According to transition-state theory on rev-vdW-DF2//r²SCAN+rVV10, the reaction O-[C5H15N2Si]* + HfCl4 → O-HfCl3* + [C5H15N2Si]Cl at a full inhibitor layer of tris(dimethylamino)(methyl)silane (bound by SiMe(NMe2)3 + H* → SiC5H15N2* + C2H7N; 1.4 per nm²) on amorphous SiO2 with 4.1 OH per nm² (1.45 nm² cell, gas at 10 Pa) (remark: not checked against measurements; an unconfirmed saddle; one patch of a glass that a learned potential made; other bonds change too; the slab has a lower form; with estimated vibrations) has a log10 of the rate constant of the reaction from the adsorbed state in s⁻¹ (250 °C) of -1.7. According to transition-state theory on ωB97M-V//r²SCAN+rVV10, the reaction [C2H3O2]* + HfCp(OMe)3 → OMe* + [C2H3O2]Hf(C5H5)(OMe)2 (HfCp(OMe)3 = (cyclopentadienyl)trimethoxohafnium) at a full inhibitor layer of acetic acid (bound by AcOH + NH2* → C2H3O2* + NH3; 4.3 per nm²), less one molecule per cell, on amorphous Si3N4 with surface densities of 4.3 NH2 and 4.3 NH per nm² (1.16 nm² supercell, gas pressure 10 Pa) (remark: not checked against measurements; its edge-sharing tetrahedra may be unusually reactive; one patch of a glass that a learned potential made; the slab has a lower form; with estimated vibrations) has a log10 of the rate constant of the reaction from the adsorbed state in s⁻¹ (250 °C) of -7.0. At the transition-state theory on HSE06-D3(BJ)//r²SCAN+rVV10 level, the reaction O-H* + MoCl5 → O-MoCl4* + HCl at a full inhibitor layer of benzenethiol (bound by PhSH + OH* → C6H5S* + H2O; 2.7 per nm²), less one molecule per cell, on amorphous Al2O3 surface with an OH density of 7.2 nm⁻² (1.11 nm² supercell, gas pressure 10 Pa) (remark: not checked against measurements; its electronic state is in doubt; one patch of a glass that a learned potential made; the slab has a lower form; with estimated vibrations) shows a log10 of the rate constant of the reaction from the adsorbed state in s⁻¹ (400 °C) of 1.5.